Formula & Space group & Theory & High-frequency dielectric constant with the band gap corrected to the HSE06 value & ε$_{static}$ (E$_g$ widened to the HSE06 value) \\
\hline
CaAl$_2$P$_2$ & P6$_3$/mmc & PBEsol, with the gap widened to HSE06's & 9.3 & 14.6 \\
YAlN2 & Pmc21 & PBEsol, with the gap widened to HSE06's & 5.3 & 12.0 \\
K$_2$NaAlAs$_2$ & Ibam & PBEsol, with the gap widened to HSE06's & 5.7 & 10.7 \\
K2AuP & Cmcm & PBEsol, with the gap widened to HSE06's & 6.1 & 13.0 \\
NaLiMgS$_2$ & P3m1 & PBEsol, with the gap widened to HSE06's & 3.6 & 8.1 \\
Li$_2$SrSnTe$_4$ & I$\bar{4}$2m & PBEsol, with the gap widened to HSE06's & 6.8 & 13.3 \\
calcite-type scandium orthoborate & - & PBEsol, with the gap widened to HSE06's & 3.4 & 14.2 \\
chalcopyrite NaPN2 & I-42d & PBEsol, with the gap widened to HSE06's & 3.6 & 9.2 \\
Ge2S3 & Pnma & PBEsol, with the gap widened to HSE06's & 9.3 & 17.9 \\
Ag$_2$Cu$_2$TiS$_4$ & I$\bar{4}$2m & PBEsol, with the gap widened to HSE06's & 6.9 & 8.2 \\
Be2Si2AsP3 & C2 & PBEsol, with the gap widened to HSE06's & 8.7 & 9.8 \\
cubic CaZrF6 & Fm-3m & PBEsol, with the gap widened to HSE06's & 1.8 & 5.7 \\